Computed values

At the HSE06 ΔSCF on r2SCAN geometries level, a Ga atom (neighbours O at 1.77, 1.87, 1.89 and 1.89 Å; nearest metal Ga at 2.78 Å) in non-crystalline InGaZnO4 (defect-free, quenched sample 8) (remark: not checked against measurements; a learned potential made the glass) shows a core-level Ga 2p binding-energy shift (relative to its element's mean in the defect-free film) of 0.27 eV.
According to r2SCAN ΔSCF, a Ga atom (neighbours O at 1.88, 1.88 and 1.90 Å; H at 1.53 Å; nearest metal Ga at 2.93 Å; 1.53 Å from the defect) at interstitial H (charge -1; as H on metal; nearest metals Ga at 1.5 Å, Ga at 2.8 Å, Ga at 3.1 Å, Ga at 3.3 Å and In at 3.4 Å) in amorphous indium-gallium oxide (1:5 In:Ga) (remark: not checked against measurements; a learned potential made the glass; usually not the lowest form at this charge; without the cell's charged background, about 0.2 eV higher per unit of positive charge) has a core-level Ga 2p binding-energy shift (relative to its element's mean in the defect-free film) of -0.64 eV.
According to r2SCAN ΔSCF, a Ga atom (with a share of the trapped electrons; neighbours O at 1.97, 1.99, 1.99, 2.11 and 2.24 Å; nearest metal Ga at 2.67 Å; 1.61 Å from the defect) at an O vacancy (charge 0; the missing O was bonded to 3 Ga; nearest metals Ga at 1.5 Å, Ga at 1.6 Å, Ga at 2.2 Å, Ga at 3.4 Å and Ga at 3.5 Å) in non-crystalline Ga2O3 (remark: not checked against measurements; a learned potential made the glass) has a core-level Ga 2p binding-energy shift (relative to its element's mean in the defect-free film) of -0.67 eV.
According to r2SCAN ΔSCF, a Ga atom (neighbours O at 1.82, 1.89, 1.98 and 2.05 Å; H at 1.66 Å; nearest metal Ga at 2.98 Å; 1.66 Å from the defect) at an O vacancy holding one H (charge +1; as H on metal; the missing O was bonded to 3 In and 1 Ga; nearest metals Ga at 1.9 Å, In at 2.2 Å, In at 2.5 Å, In at 2.8 Å and In at 3.2 Å) in amorphous In-Ga oxide (In:Ga = 1:1) (remark: not checked against measurements; a learned potential made the glass; without the cell's charged background, about 0.2 eV higher per unit of positive charge) has a core-level Ga 2p binding-energy shift (relative to its element's mean in the defect-free film) of -0.01 eV.
According to r2SCAN ΔSCF on HSE06 geometries, a Ga atom (bonded to 4 O at 1.88 to 2.15 Å and 1 N at 2.04 Å; bonded to the added N; 1.1 Å into the amorphous InGaZnO4 from the interface) at an O vacancy with added N (charge +1; 0.1 Å into the amorphous InGaZnO4 from the interface) in a stack of all-amorphous Al2O3-on-InGaZnO4 stack (remark: atoms' shifts narrowly missed their lab check; one small model of the interface; includes a wider rearrangement of the stack) has a core-level Ga 2p binding-energy shift (relative to the same atom without the defect) of 0.18 eV.
At the LAK ΔSCF on r2SCAN geometries level, a Ga atom (neighbours O at 1.84, 1.90, 1.90, 2.03 and 2.06 Å; nearest metal In at 3.00 Å) in amorphous multicomponent oxide with In, Ga and Zn cations in a mole ratio of 5:1:3 (defect-free, quenched sample 3) (remark: not checked against measurements; a learned potential made the glass) shows a core-level Ga 2p binding-energy shift (relative to its element's mean in the defect-free film) of 0.23 eV.
At the LAK ΔSCF on r2SCAN geometries level, a Ga atom (with a share of the trapped electrons; neighbours O at 1.83, 1.93 and 1.94 Å; nearest metal Ga at 2.58 Å; 1.51 Å from the defect) at an O vacancy (charge 0; the missing O was bonded to 3 Ga; nearest metals Ga at 1.4 Å, Ga at 1.5 Å, Ga at 2.1 Å, Ga at 3.2 Å and Ga at 3.3 Å) in amorphous gallium-zinc oxide (5:1 Ga:Zn) (remark: not checked against measurements; a learned potential made the glass) shows a core-level Ga 2p binding-energy shift (relative to its element's mean in the defect-free film) of -0.50 eV.
At the r2SCAN ΔSCF level, the point defect V_As in CuAu-I ordered In0.5Ga0.5As (In and Ga in alternate (001) planes (the real alloy is mostly random), charge +1, atom: Ga with 3 As at 2.40 to 2.41 Å, 3.0 Å from the defect) (remark: such values missed their lab check, which had only other elements; one k-point can split like atoms by about 0.3 eV) shows a core-level Ga 2p binding-energy shift (relative to the perfect crystal) of 0.64 eV, an initial-state part of the Ga 2p shift (relative to the perfect crystal) of 0.72 eV and a final-state (screening) part of the Ga 2p shift (relative to the perfect crystal) of -0.08 eV.
At the LAK ΔSCF on r2SCAN geometries level, a random atom in amorphous multicomponent oxide with In, Ga and Zn cations in a mole ratio of 3:1:1 (defect-free) (remark: not checked against measurements; a learned potential made the glass) shows a core-level Ga 2p binding-energy shift (relative to its element's mean in the defect-free film, mean over 8 sites) of -0.01 eV, a core-level Ga 2p binding-energy shift (relative to its element's mean in the defect-free film, lowest of 8 sites) of -0.26 eV, a core-level Ga 2p binding-energy shift (relative to its element's mean in the defect-free film, highest of 8 sites) of 0.53 eV, a scatter (1σ) of the core-level Ga 2p binding-energy shift (over 8 sites) of 0.26 eV, a core-level Ga 2p binding-energy shift (relative to its element's mean in the defect-free film, mean over the 4 sites where it's bonded to 4 O) of 0.03 eV and a core-level Ga 2p binding-energy shift (relative to its element's mean in the defect-free film, mean over the 4 sites where it's bonded to 5 O) of -0.06 eV.
At the r2SCAN ΔSCF on HSE06 geometries level, a Ga atom (bonded to 3 N at 1.97 to 2.01 Å; 1.9 Å from the defect's centre; 5.9 Å into the Al0.25Ga0.75N from the interface at the Ga face (0001) of Al0.25Ga0.75N) at an N vacancy (charge 0; spin moment 1 μB; 6.1 Å into the Al0.25Ga0.75N from the interface at the N face (000-1) of Al0.25Ga0.75N) in a stack of Al2O3 film on the Al0.25Ga0.75N(0001) substrate (remark: atoms' shifts narrowly missed their lab check; one small model of the interface; the glass has partly ordered; the mean of any spin-split line) shows a core-level Ga 2p binding-energy shift (relative to the same atom without the defect) of -0.47 eV.
At the LAK ΔSCF on r2SCAN geometries level, a Ga atom (neighbours O at 1.81, 1.81, 1.87 and 1.88 Å; nearest metal In at 2.98 Å) in amorphous indium-gallium oxide (3:1 In:Ga) (defect-free, quenched sample 2) (remark: not checked against measurements; a learned potential made the glass) shows a core-level Ga 2p binding-energy shift (relative to its element's mean in the defect-free film) of -0.37 eV.
At the HSE06 ΔSCF on r2SCAN geometries level, the metal atom (of those within 4 Å) whose 1s level changes most at an O vacancy (charge +2) in amorphous multicomponent oxide with In, Ga and Zn cations in a mole ratio of 1:1:2 (remark: not checked against measurements; a learned potential made the glass; without the cell's charged background, about 0.2 eV higher per unit of positive charge; some sites aren't minima in HSE06; most sites include a lasting rearrangement of the glass) shows a core-level Ga 2p binding-energy shift (relative to its element's mean in the defect-free film, mean over 4 sites where that is Ga) of 0.57 eV, a core-level Ga 2p binding-energy shift (relative to its element's mean in the defect-free film, lowest of 4 sites where that is Ga) of 0.29 eV and a core-level Ga 2p binding-energy shift (relative to its element's mean in the defect-free film, highest of 4 sites where that is Ga) of 1.15 eV.
According to HSE06 ΔSCF on r2SCAN geometries, a metal with a share of the trapped electrons at an O vacancy (charge 0) in amorphous In-Ga-Zn oxide (In:Ga:Zn = 4:1:1) (remark: not checked against measurements; a learned potential made the glass; some sites aren't minima in HSE06) has a core-level Ga 2p binding-energy shift (relative to its element's mean in the defect-free film, mean over 5 sites where that is Ga) of -0.25 eV, a core-level Ga 2p binding-energy shift (relative to its element's mean in the defect-free film, lowest of 5 sites where that is Ga) of -0.36 eV, a core-level Ga 2p binding-energy shift (relative to its element's mean in the defect-free film, highest of 5 sites where that is Ga) of -0.10 eV and a scatter (1σ) of the core-level Ga 2p binding-energy shift (over 5 sites where that is Ga) of 0.11 eV.
According to r2SCAN ΔSCF, a Ga atom (with a share of the trapped electrons; neighbours O at 1.82, 1.96 and 1.97 Å; nearest metal Ga at 2.42 Å; 1.64 Å from the defect) at an O vacancy (charge 0; the missing O was bonded to 2 Ga and 2 Zn; nearest metals Ga at 1.6 Å, Ga at 1.7 Å, Zn at 2.6 Å, Zn at 2.8 Å and Zn at 3.3 Å) in amorphous gallium-zinc oxide (1:2 Ga:Zn) (remark: not checked against measurements; a learned potential made the glass; includes a lasting rearrangement of the glass) has a core-level Ga 2p binding-energy shift (relative to its element's mean in the defect-free film) of -0.17 eV.
According to r2SCAN ΔSCF on HSE06 geometries, a Ga atom (bonded to 3 N at 1.93 to 1.94 Å; 2.0 Å from the defect's centre; 1.6 Å into the GaN from the interface at the N face (000-1) of GaN) at an N vacancy (charge +1; 0.9 Å into the GaN from the interface at the N face (000-1) of GaN) in a stack of coherently strained Al0.25Ga0.75N on GaN(0001) (remark: atoms' shifts narrowly missed their lab check; one small model of the interface; the alloy is an ordered stand-in) has a core-level Ga 2p binding-energy shift (relative to the mean line inside the GaN without the defect) of 0.47 eV.
According to HSE06 ΔSCF on r2SCAN geometries, a Ga atom (with a share of the trapped electrons; neighbours O at 1.83, 1.89 and 1.90 Å; nearest metal Zn at 2.60 Å; 1.55 Å from the defect) at an O vacancy (charge 0; the missing O was bonded to 1 Ga and 2 Zn; nearest metals Ga at 1.6 Å, Zn at 1.6 Å, Zn at 1.7 Å, Zn at 3.2 Å and Ga at 3.3 Å) in amorphous gallium-zinc oxide (1:5 Ga:Zn) (remark: not checked against measurements; a learned potential made the glass) has a core-level Ga 2p binding-energy shift (relative to its element's mean in the defect-free film) of -0.21 eV.